Task: estimate the BLYP result for a film, in (010) orientation, of Ba₃Cl₂Sn (about 10 Å thick, orientation given in the ordered crystal's axes, with calcium in place of the outermost barium).
Answer: conduction band minimum below the vacuum level 2.11 eV

Q: What does rVV10 give for Sb2SSeTe (C2/m)?
A: The lowest zone-center optical phonon frequency (negative if imaginary) is 40.71 cm-1.

Q: What does DFT (LDA) give for SrAuBi (F-43m)?
A: The N(E) within ~0.4 eV of EF is 0.168 states/eV per atom.

Q: What does HSEsol give for a BaGaIn₂(010) slab (Amm2) (slab thickness = 7.6 Å)?
A: The N(E) within ~0.2 eV of EF is 0.525 states/eV per atom.

Q: What does DFT-r2SCAN give for AgCa₄CuN₂ (Amm2)?
A: The lattice parameter along the a axis is 4.847 Å, the lattice constant b is 3.551 Å, the lattice parameter c is 18.23 Å, the mass per unit volume is 3.806 g/cm³, the nearest-neighbor distance averaged over all atoms is 2.475 Å and the minimum interatomic distance is 2.383 Å.

Q: What does DFT-PBEsol give for Cl₂H₂KV (P4/mmm)?
A: The N(E) within ~0.4 eV of EF is 0.526 states/eV per atom, the spin polarization around the Fermi energy is 99.95 % and the largest local magnetic moment (spin contribution) is 1.335 Bohr magnetons.

Q: What does DFT-PBEsol give for substitutional lead on the aluminum site (site 3 of 3) in Al₃GaN₆Sc₂ (P4mm) (substitution level 1/12)?
A: The ΔE_sub is 6.27 eV.

Task: estimate the DFT-PBEsol result for NiRh₄ (Immm).
Answer: N(E) within ~0.2 eV of EF 1.507 states/eV per atom, Voigt–Reuss–Hill shear modulus 148.7 GPa, E_VRH 379.6 GPa, Poisson's ratio (Hill) 0.276, longitudinal sound speed in the polycrystalline material 6.314 km s⁻¹ and polycrystalline shear wave velocity 3.512 km s⁻¹

Q: What does WC give for a free-standing 2D crystal of GeS₃Sn₂?
A: The ionization energy is 4.58 eV.

Task: estimate the SevenNet-l3i5 (machine-learned potential) result for substitutional nitrogen on the oxygen site (site 3 of 4) in Cu₄GaIn₃O₈ (P2/m) (substitution level 1/16).
Answer: ΔE_sub 3.53 eV

Q: What does DFT (LDA) give for a free-standing 2D crystal of SSeSnZn (P3m1) (thickness of 2 layers)?
A: The energy of cleavage is 0.29 J/m².

Q: What does rev-vdW-DF2 give for STi (P6̄m2)?
A: The N(E) within ~0.4 eV of EF is 0.352 states/eV per atom.

Task: estimate the HSE06+D3(BJ) result for a neutral missing antimony atom (site 2 of 3) in InS₂Sb₃Te₄ (P1) (cell size N_atoms = 30).
Answer: calculated maximum gap around the Fermi energy 0.503 eV and calculated occupied-unoccupied gap 0.000 eV

Q: What does DFT-r2SCAN give for an Ag₃Mg₃Zn₂(100) slab (Immm) (slab thickness = 5.0 Å)?
A: The N(E) within ~0.2 eV of EF is 0.442 states/eV per atom.

Task: estimate the DFT-r2SCAN result for Rh₂Ta (I4₁/amd).
Answer: N(E) within ~0.4 eV of EF 0.533 states/eV per atom

Task: estimate the r2SCAN+D3(BJ) result for SSe₃SnV (Pm).
Answer: calculated electronic band gap 0.00 eV

Task: estimate the HSE03 result for Ge₂Sn (Cm).
Answer: N(E) within ~0.4 eV of EF 0.057 states/eV per atom

Task: estimate the DFT (LDA) result for an InPS₂Se₂(100) slab (C2) (slab thickness = 11.8 Å) (remark: doubtful: it includes the strain energy of another functional's geometry).
Answer: surface formation energy 0.39 J/m²

Task: estimate the DFT-HSE06 result for the (110) surface of Hf5TaFe4 (P4/mmm) (8.8 Å film).
Answer: N(E) within ~0.2 eV of EF 0.570 states/eV per atom

Q: What does DFT-PBEsol give for a neutral missing sulfur atom (next to 4 Zn) in Cd₂S₃Se₂Zn₃ (Cm) (30-atom cell, μi = μi(pure element))?
A: The formation energy E_f is 3.67 eV.

Task: estimate the r2SCAN+rVV10 result for substitutional nickel on the copper site in CsCu₃O₂ (P3̄m1) (substitution level 1/18).
Answer: M_tot per cell 1 Bohr magnetons and largest local magnetic moment (spin contribution) 0.832 Bohr magnetons

Task: estimate the DFT-PBEsol result for a LuNaSe₂(112̄0) slab (R3̄m) (slab thickness = 10.0 Å).
Answer: ionization energy 4.73 eV

Q: What does r2SCAN+D3(BJ) give for a free-standing 2D crystal of Mo₅Se₈Te₂ (Cm) (1-layer slab)?
A: The nearest-neighbor distance averaged over all atoms is 2.548 Å, the separation of the outermost nuclei along the surface normal is 3.842 Å, the lattice parameter along the a axis is 3.350 Å and the lattice constant b is 28.94 Å.

Q: What does HISS give for a HfPV₂(100) slab (Cmcm) (slab thickness = 5.0 Å)?
A: The E_vac − EF is 3.29 eV.